Simulation summary

formula, symmetry, system, functional, remark, result, experiment
Au3Pb, Fm-3m, -, PBEsol, -, atomic volume 19.6 Å³ per atom, -
HfCr2N3, No. 139, -, LAK, -, total magnetic moment per atom 0.99 Bohr magnetons per atom, -
cadmoselite (CdSe), -, ε_biax = +0.8% in the (11-20) plane, bond-order (force field), -, strain-induced change in total energy 0.986 meV/atom; average in-plane stress (σ_xx + σ_yy)/2 (tensile > 0) 0.701 GPa, -
Ta2NbN3, No. 143, -, SevenNet-0 (machine-learned potential), -, Hill-averaged shear modulus G_H 80.52 GPa; Young's modulus (Voigt–Reuss–Hill average) 221.2 GPa; C11 344.8 GPa; C12 245.3 GPa; C13 234.6 GPa; C33 558.7 GPa, -
SnSiC2, P3m1, -, PET-MAD-S 1.6 (machine-learned potential), -, atomic volume 13.2 Å³ per atom, -
beta-Zr, -, -, r2SCAN, -, a-axis length 3.580 Å; ρ_calc 6.605 g/cm^3; average distance from each atom to its closest neighbor 3.100 Å; shortest Zr–X distance (X in the first shell) 3.100 Å; longest Zr–X distance (X = first-shell neighbor) 3.100 Å, "a = 3.62 Å (β (bcc), high-temperature phase), density = 6.4 g/cm³ (β (bcc), high-temperature phase)"
rutile TiO2, -, ε_biax = +1% in the (001) plane, HSE06, -, computed electronic band gap 3.32 eV, "unstrained TiO2 (rutile, P42/mnm): band gap = 3.03 eV (bulk)"
SrScFeO4, No. 19, -, r2SCAN, -, largest local magnetic moment (spin contribution) 3.980 μB, -
HfTiO4, P21/m, +2.4% uniaxial strain along [010], PBEsol, -, atomic volume 10.7 Å³ per atom, -
ordered HgSe0.8Te0.2, No. 119, -, PET-MAD-S 1.6 (machine-learned potential), -, C44 19.62 GPa; Voigt-Reuss-Hill Poisson ratio ν_VRH 0.371; polycrystalline P-wave velocity 2.798 km/s; isotropic aggregate V_S 1.269 km/s; Debye temperature from elastic wave velocities 135.7 K, -
NiAs-type NiTe, P63/mmc, -1.5% biaxial strain in the (0001) plane, LAK, -, electronic density of states near the Fermi level (within about 0.2 eV) 0.645 states/eV per atom; Fermi-surface average of v_F 4.671 10⁵ m/s; strain-induced change in total energy 5.337 meV/atom; average in-plane stress (σ_xx + σ_yy)/2 (tensile > 0) -2.849 GPa, -
NbWMo2S8, No. 8, at a pressure of 6 GPa, PBE+D3(BJ), doubtful, electronic density of states near the Fermi level (within about 0.4 eV) 0.233 states/eV per atom, -
2H-Ge, -, uniaxial strain ∥ [11-20]: -0.75%, Tersoff (force field), -, lowest q = 0 optical phonon frequency ν_opt (minus sign if imaginary) 111.3 1/cm, -
cubic HfO2, No. 225, at a pressure of 6 GPa, PBE, -, conduction-band effective mass 0.83 m₀, -
CaNiMn3O8, No. 166, -, r2SCAN, -, largest local magnetic moment (spin contribution) 2.960 μB, -
Mn2GaAl2Ge, No. 99, ε_biax = -1.6% in the (001) plane, PBE, -, atomic volume 14.7 Å³ per atom, -
ordered Sn0.25Ge0.75, No. 187, ε_biax = -1% in the (0001) plane, GFN1-xTB (tight binding), -, atomic volume 26.0 Å³ per atom, -
TiRh2CuAl8, No. 65, -, PBE, -, longest Rh–X distance (X = first-shell neighbor) 2.731 Å, -
LiLa2ZnIn2, No. 187, -, PBE, -, a-axis length 4.946 Å; lattice parameter c 7.480 Å; ρ_calc 6.076 g/cm^3; average distance from each atom to its closest neighbor 3.040 Å, -
TiW, Cmmm, "+2% biaxial strain in the (001) plane, other dimensions held", PBEsol, without LO-TO splitting, ω_max(Γ) 217 1/cm, -
CoCuSnBi, No. 156, -, PBE, -, resistivity–mean free path product in the basal plane 9.508 10⁻¹⁶ Ω m²; product of resistivity and electron mean free path along the c direction 20.12 10⁻¹⁶ Ω m², -
ordered Ba0.5Sr0.5ZrO3, No. 25, -, HSEsol, -, computed electronic band gap 4.73 eV, -
Cr2TiS4, C2/m, -1% uniaxial strain along [001], PBEsol, -, a-axis length 12.56 Å; b lattice parameter 3.378 Å; lattice parameter c 5.923 Å; ρ_calc 4.181 g/cm^3; average distance from each atom to its closest neighbor 2.353 Å; shortest S–X distance (X in the first shell) 2.322 Å, -
ordered Ge0.125Si0.875, No. 115, ε_biax = -3% in the (001) plane, r2SCAN, -, lowest q = 0 optical phonon frequency ν_opt (minus sign if imaginary) 110.1 1/cm, -